Hg2UO4 (P-1, no. 2), treated as non-magnetic by r2SCAN+rVV10 => enthalpy of formation -2.0 eV atom⁻¹